First-principles data

| Compound | Space group | System | Functional | Remark | Result |
|---|---|---|---|---|---|
| Ba2 Cu3 O5 (010) surface | Immm, No. 71 | 3.9 Å film | r2SCAN+rVV10 | - | WF 2.93 eV |
| filled skutterudite LaRu4As12 | Im-3 | Ir substituting for Ru, 1 in 8 | N12 | - | electronic DOS in a window of about ±0.4 eV centered on the Fermi energy 0.385 states/eV per atom |
| Au1 Ba1 Mg2 (11-20) surface | R3m, No. 160 | 7.2 Å film | GGA-PBEsol | - | WF 2.60 eV |
| K2AuAsS4 | P21/m | neutral K vacancy (6-fold site), 32-atom cell, from the pure elements | r²SCAN | - | energy of formation 3.83 eV |
| beta-GaSe | P63/mmc | Be substituting for Ga, 6.25% Be | r2SCAN50 | doubtful | total magnetic moment per cell 0.500 Bohr magnetons; maximum local spin moment 0.101 Bohr magnetons |
| thiospinel Lu2FeS4 | - | point defect Se_S, 1 in 16 | r²SCAN | doubtful: the cell isn't fully relaxed | substitutional energy 0.49 eV |
| Ba1 Cd2 Rb2 Se4 | C2/m, No. 12 | - | GGA-PBEsol | - | E_form -1.13 eV/atom |
| Ba2 Pt1 Si1 | R3m, No. 160 | neutral point defect Pt_Si, 28-atom cell | GGA-PBEsol | - | electronic DOS in a window of about ±0.4 eV centered on the Fermi energy 0.811 states/eV per atom |